Simulation summary

Q: What does hybrid DFT (HSE06) give for V(O)-F(O) in α-aluminium oxide (charge 0, spin 1/2, about C1 symmetry, nucleus: Al with 3 O at 1.87 to 2.05 Å, with the most spin) (remark: the isotropic part lacks core polarization)?
A: The a_iso(²⁷Al) is 95.3 MHz and the axial part b of the aluminum-27 hyperfine interaction (A∥ = A_iso + 2b) is 33.2 MHz.